Computed values

PBEsol gives MoHfO5 (Cm, No. 8) (Cm order with 71% unlike pairs) a cell volume per atom of 14.1 Å³ per atom.